Computed values

gaseous Cl5Sb in the saturated vapor over solid Sb2Cl10 (SMILES [Cl][Sb-]1([Cl])([Cl])([Cl])[Cl+][Sb-]([Cl])([Cl])([Cl])([Cl])[Cl+]1), crystal of discrete molecules packed in P21/c, 4 f.u. in the primitive cell | PBE0-D4//rev-vdW-DF2 (remark: the same calculation in rev-vdW-DF2 missed its lab check on differences between like compounds; melting and decomposition are ignored) | mole fraction (at the temperature where the vapor pressure is 1 Torr): 1
gaseous Ga2(C7H13N2)2(Me)4 in the saturated vapor over solid Ga2(C7H13N2)2(Me)4 (C7H13N2 has SMILES CC(C)[N-]C1=NCCC1), hypothetical molecular crystal isostructural with its aluminum counterpart, space group P21/c, 2 formula units per primitive cell | r2SCAN+rVV10//rev-vdW-DF2 (remark: the same calculation in rev-vdW-DF2 missed its lab check on differences between like compounds; melting and decomposition are ignored) | mole fraction (at the temperature where the vapor pressure is 1 Torr): 0.00049
gaseous MoF5 in the saturated vapor over solid Mo4F20, molecular solid, space group: C2/m, formula units per primitive cell: 1 | PBE0-D4//rev-vdW-DF2 (remark: the same calculation in rev-vdW-DF2 missed its lab check on differences between like compounds; melting and decomposition are ignored; the crystal's vibrations may need more k-points; a very soft mode may overstate the entropy and pressure) | mole fraction (at the temperature where the vapor pressure is 1 Torr): 1.2e-05
gaseous Cu2(C10H17N2)2 in the saturated vapor over solid Cu2(C10H17N2)2 (C10H17N2 has SMILES CC1(C)CC2CC(C)(C)[N-]C2=N1), molecular crystal, space group Pbca, 4 formula units per primitive cell | rev-vdW-DF2 (remark: this method missed its lab check on differences between like compounds; melting and decomposition are ignored; this method overstates metal-organics' vapor pressures, on average over tenfold; this functional's sublimation energies depend on the pseudopotentials) | mole fraction (at the temperature where the vapor pressure is 1 Torr): 1